At the r²SCAN level, HfTa3O6 (space group R-3) (remark: doubtful) shows a me* of 3.11 m0.

According to GGA-PBEsol, Co2Pd2Fe (space group I4mm) has a bulk elastic modulus of 212 GPa.

At the GGA-PBEsol level, CoPd3Ge2 (space group P3m1) (lattice fixed to that of CoNi3Ge2) shows a mean nearest-neighbour (NN) spacing of 2.335 angstrom and a mean first-shell distance ⟨R⟩ for the Pd site of 2.571 angstrom.

According to HISS, Mn3Si (space group Pm-3n) (remark: doubtful) has an electronic density of states near the Fermi level (within about 0.2 eV) of 0.326 states/eV per atom, a Voigt–Reuss–Hill shear modulus of 60.13 GPa, a Young's modulus (Voigt–Reuss–Hill average) of 141.8 GPa, an elastic modulus C11 of 180.5 GPa, an elastic modulus C12 of 20.32 GPa and an elastic modulus C44 of 49.58 GPa.

According to MS1, MnCo2Ni (space group P4/mmm) (remark: doubtful) has a V/N of 11.6 Å³/atom.

At the GGA-PBEsol level, Li3TaNb2Co3Al3 (space group P1) (remark: doubtful: the gap is so narrow that the bands may be crossed or inverted) shows a computed band gap of 0.09 eV.

At the r²SCAN level, Sr2Zn3Al (space group P-6m2) shows an electronic density of states near the Fermi level (within about 0.2 eV) of 0.605 states/eV per atom.

At the SevenNet-l3i5 (machine-learned potential) level, Ti4MoWNi2 (space group P4/mmm) shows a V/N of 14.7 Å³/atom.